Computed values

r2SCAN+rVV10 predicts that orthorhombic AsPSe3 in Ima2, No. 46 has a mean Bader atomic volume of arsenic of 22.3 Å³, a mean Bader atomic volume of phosphorus of 19.9 Å³ and a mean Bader atomic volume of selenium of 36.2 Å³.
r2SCAN+rVV10 gives CdBiSb in P1 a mean Bader atomic volume of cadmium of 23.9 Å³, a mean Bader atomic volume of bismuth of 31.1 Å³ and a mean Bader atomic volume of antimony of 31.6 Å³.